First-principles data

1. orthorhombic MgNiAs (101) surface (Pnma, no. 62): PET-MAD, on a structure that it relaxed and DFT didn't adsorption energy of Cl by a learned potential, which relaxed the structure -2.25 eV
2. rhombohedral silver sulfide bromide (R32, no. 155): r2SCAN meta-GGA density 6.31 g/cm³, cohesive energy 2.81 eV/atom